Simulation summary

| Formula | System | Theory | Remark | Cl 2p3/2 binding energy shift with respect to the mean Cl bonded to Ta in the free TaCl5 molecule (5 atoms) [eV] |
|---|---|---|---|---|
| amorphous Al2O3 surface with OH at an areal density of 7.2 nm⁻² | Cl atom (bonded to Ta; accepting an H bond from O; one of 4 alike) of intact adsorbed TaCl5, coverage 0.90 per nm² | PBEsol ΔSCF on r2SCAN+rVV10 geometries | not checked against measurements; one small patch, and a learned potential made the glass; the surface is metastable, as it has a lower form; a bond of the surface opens | -2.70 |